Calculated properties

When AcBbA BcCaB-stacked bilayer In2S3 (α-In2Se3 structure) with the tetrahedral sides facing each other (bottom-up stacking notation, uppercase anions) is calculated with LDA (remark: not checked against measurements; a layer's own planes slip at some shifts, so it may keep its form only by symmetry), the d_int (distance between the layers' facing atomic planes) is 2.815 Å, the electrostatic potential difference (vacuum above minus vacuum below) is 9.2 mV, the interlayer shear mode frequency in the rigid-layer approximation is 16.0 cm⁻¹, the out-of-plane rigid-layer mode frequency is 26.7 cm⁻¹ and the average electrostatic potential at the top-layer atoms relative to the bottom-layer atoms is 8.0 mV. When bilayer α-In2Se3 with oppositely polarized layers (tetrahedral sides inward) in AcBbA BcCaB registry (8 GPa out-of-plane compression, bottom-to-top site notation, anions capitalized) is calculated with optB86b-vdW (remark: not checked against measurements; a layer's own planes slip at some shifts, so it may keep its form only by symmetry; the stacking is a saddle in r2SCAN+rVV10 once the layers' own planes may shear; sensitive to the choice of valence shells), the d_int (distance between the layers' facing atomic planes) is 2.358 Å. When antiparallel bilayer HfS2 with AbC AcB stacking (under -4% biaxial strain, stacking listed bottom to top, anions in uppercase) is calculated with rev-vdW-DF2 (remark: not checked against measurements; sensitive to the choice of valence shells), the d_int (distance between the layers' facing atomic planes) is 3.003 Å. When 3R-stacked bilayer MoSe2 (AbA BcB) (2 GPa out-of-plane compression, bottom-to-top site notation, anions capitalized) is calculated with optB86b-vdW (remark: not checked against measurements; sensitive to the choice of valence shells), the d_int (distance between the layers' facing atomic planes) is 2.955 Å.